[GGA-PBE] CoNi3Sn4 (#10): formation energy = -0.08 eV per atom
[MACE-MPA-0 (machine-learned potential)] ordered TaSi0.5Ge0.5 (#47) (remark: without LO-TO splitting): highest zone-center phonon = 312 cm⁻¹
[GGA-PBEsol] BaPbZr2O6 (#121) (remark: doubtful: it includes the strain energy of another functional's geometry): formation energy = -2.97 eV per atom
[GGA-PBE] PbGeO4 (Cmmm): density = 7.919 g/cm³, mean distance to the nearest neighbour = 1.963 Å, lattice constant a = 6.676 Å, lattice constant b = 6.823 Å, lattice constant c = 3.166 Å, mean distance from the Pb site to its 6 nearest neighbours = 2.169 Å